Simulation summary

When Sr<sub>2</sub>ScPd<sub>4</sub>Ge<sub>3</sub> [P-4m2] is calculated with r²SCAN, the formation energy is -0.78 eV per atom.
We ran r²SCAN on Au4SnSb [P1] and found that its formation energy is -0.01 eV per atom.
We ran r²SCAN on RhPt3Sb8 [R-3] and found that its formation energy is -0.50 eV per atom.
We ran r²SCAN on ScPtGa<sub>5</sub> [P4/mmm] and found that its formation energy is -0.55 eV per atom.